PET-OMat-S (machine-learned potential) gives fluorite-type CuAl2 (at p = 5 GPa) (remark: without LO-TO splitting) an ω_max(Γ) of 300 1/cm.
PET-OMat-S (machine-learned potential) gives CoSb3 (Im-3) (remark: without LO-TO splitting) an ω_max(Γ) of 255 1/cm. When it is measured, the highest zone-centre phonon is 275 cm⁻¹ (skutterudite, infrared-active Fu mode, far-infrared reflection).
PET-MAD-S 1.6 (machine-learned potential) gives trigonal In2NP (P3m1, No. 156) (+3% [1-100]/[0001] shear strain) (remark: without LO-TO splitting) an ω_max(Γ) of 502 1/cm.
MACE-MPA-0 (machine-learned potential) predicts that tetragonal Ti2ZrSr3O9 (P4/mmm, No. 123) (remark: without LO-TO splitting) has an ω_max(Γ) of 801 1/cm.
PET-OMat-S (machine-learned potential) predicts that rhombohedral Al5N3P2 (R-3m, No. 166) (remark: without LO-TO splitting) has an ω_max(Γ) of 601 1/cm.
PET-OMat-S (machine-learned potential) predicts that tetragonal lutetium tantalate (P-4m2, No. 115) (at p = 3 GPa) (remark: without LO-TO splitting) has an ω_max(Γ) of 671 1/cm.
MACE-MPA-0 (machine-learned potential) predicts that orthorhombic BiSn2Ni6Sb (Pmm2, No. 25) (remark: without LO-TO splitting) has an ω_max(Γ) of 275 1/cm.
DFT (r2SCAN) predicts that NbMoN2 (P-6m2) (remark: without LO-TO splitting) has an ω_max(Γ) of 572 1/cm.